Computed values

formula  space group  system  theory  remark  result
neodymium platinum boride (NdPt2B)  P6_222  (0001) surface plane, outermost layer B, subsurface NdPt2 and, on the other side, outermost layer NdPt2, subsurface B  r2SCAN  -  mean surface energy 1.64 J/m²; mean tensile surface stress averaged over directions 0.6 N/m
quartz-type BAsO4  P3_121  (10-12) surface plane, outermost layer O, subsurface O and BAsO4, from the bulk band edges  r2SCAN  -  electron affinity 5.1 eV
AgPS  Pnma  H interstitial  r2SCAN with HSE06 band edges  -  transition level above valence band (+1/-1) 0.57 eV; transition level below conduction band (+1/-1) 0.32 eV
Ti3CO3  P2_1/m  (001) surface plane, outermost layer TiO2, subsurface Ti2C  r2SCAN  -  outer atoms move out from slab middle (O) 0.00 Å; outer atoms move out from slab middle (Ti) -0.12 Å
Li4Ca(BO3)2  Pnnm  O monovacancy, 4g site at (0.07, 0.65, 0)  r2SCAN with HSE06 band edges  further charges may be stable  zero phonon line (hole capture at charge 0) 3.37 eV; relaxation energy (hole capture at charge 0) 1.47 eV; mean phonon energy (hole capture at charge 0) 97 meV; lower bound on the Huang Rhys factor (hole capture at charge 0) 15.1; classical barrier to nonradiative capture (hole capture at charge 0) 0.61 eV; emission peak if radiative (hole capture at charge 0) 1.90 eV
AgAuO2  P21/c  Sr on Ag's site  DD-RSH-CAM  -  transition level above valence band (+1/0) 2.21 eV; transition level below conduction band (+1/0) 0.08 eV
Ba12RhPd5 intermetallic  C2/m  -  r2SCAN+rVV10  -  calculated band gap 0.0 eV
ZnGaAsS  R3m  Ga-on-Zn antisite defect  r2SCAN with HSE06 band edges  -  unpaired electrons (charge +1) 0.00; unpaired electrons (charge 0) 1; unpaired electrons (charge -1) 0.00
Bi7Ta3O18  P1  Co on Ta's site, site 1a at 0.19 0.84 0.19  r2SCAN with HSE06 band edges  further charges may be stable  zero phonon line (electron capture at charge -1) 2.75 eV; relaxation energy (electron capture at charge -1) 0.54 eV; mean phonon energy (electron capture at charge -1) 69 meV; lower bound on the Huang Rhys factor (electron capture at charge -1) 7.8; classical barrier to nonradiative capture (electron capture at charge -1) 2.27 eV; emission peak if radiative (electron capture at charge -1) 2.21 eV
CuC4NH3I  P-1  -  r2SCAN+rVV10  -  calculated layer band gap 0.80 eV; calculated layer band gap with spin-orbit coupling 0.75 eV
ruthenium germanide (Ru2Ge3)  Pbcn  H interstitial, at the chemical potential limit most favorable to the defect  r2SCAN with HSE06 band edges  -  formation energy with Fermi level at valence band top (charge +1) 0.99 eV; formation energy with Fermi level at valence band top (charge 0) 1.86 eV
holmium palladium germanide (HoPd2Ge2)  I4/mmm  (103) surface plane, outermost layer Pd, subsurface Ge  r2SCAN  -  outer atoms move out from slab middle (Pd) -0.43 Å